According to OFR2, a neutral O vacancy in La5B2N4O2 (P-1) (26-atom cell, from the pure elements) (remark: doubtful: it includes the strain energy of another functional's geometry) has a defect formation energy of 6.3 eV.
According to vdW-DF, a neutral vacancy on the Sn sublattice (site 1 of 2) in HfSn₂PtS₈ (P3m1, no. 156) (supercell size: 36 atoms, reference: pure elements) (remark: doubtful: it includes the strain energy of another functional's geometry) has a defect formation energy of 2.8 eV.
At the r2SCAN meta-GGA level, a neutral vacancy on the Ge sublattice (site 3 of 9) in Ge₉Si₅ (Cm, no. 8) (Si-rich environment, 42 atoms per supercell) shows a defect formation energy of 3.4 eV.
At the r2SCAN+rVV10 level, a neutral Pd-on-Ag antisite (site 2 of 2) in PdAg₃ (Pmmn, no. 59) (Pd-rich environment, 32 atoms per supercell) (remark: doubtful: it includes the strain energy of another functional's geometry) shows a defect formation energy of -0.1 eV.
According to DFT (PBEsol), a neutral vacancy on the Na sublattice (site 2 of 2) in Na₃BrI₂ (Immm, no. 71) (supercell size: 30 atoms, reference: pure elements) has a defect formation energy of 3.7 eV.
At the HSE06 hybrid DFT level, a neutral vacancy on the Pt sublattice (6-fold site) in CaCu5-type SrPt₅ (Sr-rich environment, 36 atoms per supercell) (remark: doubtful: it includes the strain energy of another functional's geometry) shows a defect formation energy of 0.5 eV.
According to SOGGA11, a neutral vacancy on the Mo sublattice in Mo₂CrPtN (P4/mmm, no. 123) (supercell size: 30 atoms, reference: pure elements) (remark: doubtful: it includes the strain energy of another functional's geometry) has a defect formation energy of 1.6 eV.
According to PET-OMat-S (machine-learned potential), a neutral P-on-Al antisite (site 3 of 3) in Ga5Al3P2As6 (Pm) (32-atom cell, from the pure elements) has a defect formation energy of 2.5 eV.